Calculated properties

## Ca2 La1 N2 (R-3m)
HSE06 results
density of states within about 0.2 eV of the Fermi level: 0.132 states/eV per atom

## Cu2 Y3(100) (Cmmm), 8.9 Å thick layer
MS0 results
density of states within about 0.2 eV of the Fermi level: 1.131 states/eV per atom

## Al2 B2 Ga1 N5 (Imm2)
r²SCAN+SOC results
electron effective mass: 0.42 m_e

## S3 Sb4 Te3 (P2/m), two-dimensional crystal, 2-layer stack
r²SCAN+D3(BJ) results
cleavage energy: 0.3 J/m2

## tetragonal spinel MnV2O4 (I41/amd), Pb at the vanadium position, sublattice concentration 1/8
r²SCAN results
remark: not the ground state; doubtful: the cells may differ in a second way, such as a distortion that only some of them made, so their differences needn't come from the stated change
density of states within about 0.4 eV of the Fermi level: 0.323 states/eV per atom

## Hf4 Pt1 S10 (C2/m), two-dimensional crystal, 1L nanosheet
rVV10 results
formation energy: -1.3 eV/atom

## Bi1 In2 Sb1 Te6 (Pm), two-dimensional crystal, 2-layer stack
r²SCAN+D3(BJ) results
mean distance to the nearest neighbour: 2.968 Å
height between the outermost atoms: 17.43 Å
mean spacing of the layers: 10.26 Å

## Sr3Si2As4 (C2/c), (001) surface, 9.3 Å film
HSE06 results
calculated band gap: 1.6 eV

## Cu3 Mo2 O9 (P-1), Se at the Cu position (site 1 of 3), sublattice concentration 1/6
N12-SX results
calculated gap between filled and empty levels: 0.471 eV
net spin moment of the cell: 4.997 μB
largest spin moment on one atom: 0.771 μB

## Pb6 S5 Se1 (P-3m1), neutral missing Pb atom (site 3 of 3), 36-site supercell
DD-r²SCANH results
calculated widest gap near the Fermi level: 0.952 eV

## Au3 Bi1 Pd12 (P4/mmm), Li at the Pd position (site 3 of 5), sublattice concentration 1/24
LDA results
density of states within about 0.4 eV of the Fermi level: 1.039 states/eV per atom

## B3 Co6 Ge1 Hf3 Si2 (Fmm2)
HISS results
calculated band gap: 0.0 eV

## Al2 Au3 Zr1 (P63/mmc), Pd at the Au position (11-fold site), sublattice concentration 1/18
r²SCAN results
density of states within about 0.4 eV of the Fermi level: 0.398 states/eV per atom

## In2 Mn1 S6 Zr2(010) (C2/m), 16.3 Å thick layer
AM05 results
remark: not the ground state
magnetic moment: 0.5 μB/atom

## germanium(IV) nitride (I41/amd), Mo at the Ge position (6-fold site), sublattice concentration 1/12
PBEsol+SOC results
remark: doubtful: the moment doesn't fit the electron count, so bands are partly filled on this k-mesh
net spin moment of the cell: 1.773 μB
largest spin moment on one atom: 1.337 μB
largest orbital moment on one atom, in size: 0.057 μB

## Ge6 Sc1 Si6 Y3 (Cm)
r²SCAN results
transverse speed of sound in a polycrystal: 3.559 km/s
elastic Debye temperature: 436.6 K

## Hf1 N4 Ti4 (I4/m)
SevenNet-0 (machine-learned potential) results
bulk modulus: 239 GPa

## S4 Se1 Sr5(100) (C2/m), 12.3 Å thick layer
HSEsol results
ionization potential: 4.0 eV

## Ag1 Ni2 Sn1, (100)-cut slab, approximately 9 Å in thickness, {0001}-oriented in the parent hexagonal frame, antimony in place of the outermost tin
r²SCAN results
density of states within about 0.2 eV of the Fermi level: 0.636 states/eV per atom

## Ba1 Ca1 Sn1(001) (Pnma), 19.1 Å thick layer
PBEsol+D3(BJ) results
ionization potential: 1.5 eV

## PdSe2 (Pa-3)
r²SCAN results
formation energy: -0.3 eV/atom

## LaCu2BiO2Se2 (P4mm), In substituting for Bi, 1 in 4
M11 results
calculated widest gap near the Fermi level: 5.506 eV
calculated gap between filled and empty levels: 5.506 eV

## Ba4 Br6 O1 (P63mc), Cs at the Ba position (10-fold site), sublattice concentration 1/16
r²SCAN results
substitution energy: 4.1 eV

## Ge1 Hf1 Ti1(10-10) (P-62m), 12.1 Å thick layer
PBEsol results
calculated band gap: 0.0 eV